Computed values

Compound & Case & Functional & Remark & Transition-state energy (relative to the separated reactants) [eV] & Reverse barrier (from an intermediate) [eV] \\
\hline
α-cristobalite SiO2(101) with 4.9 NH2 per nm² & etch step (*O)2SiF2 + HCl(g) → (*O)SiClF2 + *OH (HCl breaking the Si-O back bond; once the site has reacted with 1 HF), 1.63 nm² cell & HSE06-D3(BJ)//r2SCAN+rVV10 with a ωB97M-V cluster correction & r2SCAN+rVV10 missed its lab check on barriers; the surface is metastable, as it has a lower form & 1.07 & 0.73 \\